Crystal & Functional & Remark & hop frequency per pathway in the easiest direction at 25 °C [s⁻¹] & hop frequency per pathway in the easiest direction at 100 °C [s⁻¹] & hop frequency per pathway in the easiest direction at 250 °C [s⁻¹] & hop frequency per pathway in the easiest direction at 400 °C [s⁻¹] \\
\hline
S monomer on Cu(100) & transition-state theory on r2SCAN+rVV10 & this method missed its lab check on barriers & 0.00029 & 0.53 & 2800 & 320000 \\